At the DFT-LDA level, Sc4P3S (Cmmm) (+1.6% biaxial strain in the (100) plane) shows an average volume per atom of 17.7 Å3/atom.